| formula | space group | system | method | remark | defect formation energy [eV] |
|---|---|---|---|---|---|
| trigonal Ca2MgCu2 | P-3m1, no. 164 | neutral copper vacancy (V(Cu)), 30-atom simulation cell, with respect to the elemental phases | r2SCAN-L | doubtful: it includes the strain energy of another functional's geometry | 0.21 |